CdYAuGa (F-43m) by WC => formation energy per atom -0.6 eV per atom
CaPdAgGa (R3m) by HSE06 (remark: doubtful: it includes the strain energy of another functional's geometry) => formation energy per atom -0.5 eV per atom
AuBi3Co (P21/m) by HSE06 => formation energy per atom 0.2 eV per atom
LaYGaZn (F-43m) by PET-OMAD-S (machine-learned potential) => formation energy per atom -0.5 eV per atom
Ba4N2ClI (R-3m) by r2SCAN => formation energy per atom -1.5 eV per atom
YAlPAs (R3m) by r2SCAN+D3(BJ)-ATM => formation energy per atom -0.9 eV per atom
PdPtSi (F-43m) by RPA@r2SCAN => formation energy per atom -0.6 eV per atom
BrCl3CsNa2Rb (Cm) by PET-MAD-S 1.6 (machine-learned potential) => formation energy per atom -2.1 eV per atom
Au3Sb (I4/mmm) by PBEsol => formation energy per atom 0.1 eV per atom
CoLa2RhSi6 (Amm2) by r2SCAN => formation energy per atom -0.7 eV per atom
Al2CuPdZr2 (C2/m) by PBEsol => formation energy per atom -0.6 eV per atom
InLiSeTe (R3m) by r2SCAN => formation energy per atom -0.9 eV per atom
CHfW (P31m) by optPBE-vdW => formation energy per atom -0.5 eV per atom
Hf3TiGa4Sb4 (I4mm) by PBEsol => formation energy per atom -0.4 eV per atom
B2GaInSb4 (Amm2) by PBEsol => formation energy per atom 0.3 eV per atom
TiNbP2 (P-3m1) by PBEsol => formation energy per atom -1.1 eV per atom
MnCoPtAl (F-43m) by PBEsol => formation energy per atom -0.5 eV per atom
PdPtAgGa (I4/mmm) by r2SCAN => formation energy per atom -0.5 eV per atom
V4InZnC2 (P-6m2) by HSE06 => formation energy per atom -0.5 eV per atom
Nb2Ti3Zn (Cmmm) by SG4 (remark: doubtful: it includes the strain energy of another functional's geometry) => formation energy per atom 0.0 eV per atom
SbGeSi6 (R3) by r2SCAN => formation energy per atom 0.3 eV per atom
CaNiZn4 (P-6m2) by SevenNet-0 (machine-learned potential) => formation energy per atom -0.3 eV per atom
Au5Mn (Cmmm) by PBEsol => formation energy per atom 0.0 eV per atom
ordered MgS0.2Te0.8 (I-4m2) by PBEsol => formation energy per atom -0.9 eV per atom